First-principles data

When HfRe₂S₃Se₂Te (Cm, no. 8) (-2.4% biaxial strain in the (001) plane, other dimensions held) is calculated with r2SCAN+rVV10 (remark: doubtful), the mean electron mass is 1.30 electron masses. We ran PBEsol on ordered In₂Si₁.₅Ge₀.₅O₇ (R3̄m, no. 166) and found that its mean electron mass is 0.25 electron masses.